{"compound": "CoTb7I12", "space_group": "R-3, no. 148", "system": "calculated at 300 K", "method": "r2SCAN+rVV10", "lattice thermal conductivity [W/(m K)]": 0.68, "isotopically pure lattice thermal conductivity [W/(m K)]": 0.68, "lattice thermal conductivity in 100 nm grains [W/(m K)]": 0.50, "lattice thermal diffusivity [mm²/s]": 0.62, "isochoric heat capacity [MJ/(m³ K)]": 1.11, "heat capacity weighted anharmonic linewidth percent of frequency": 2.1}
{"compound": "TiAs2O7", "space_group": "C2/c", "system": "at 600 K", "method": "DFT (r2SCAN)", "lattice thermal conductivity (a) [W/(m K)]": 3.5, "lattice thermal conductivity (b) [W/(m K)]": 3.0, "lattice thermal conductivity (c) [W/(m K)]": 3.8}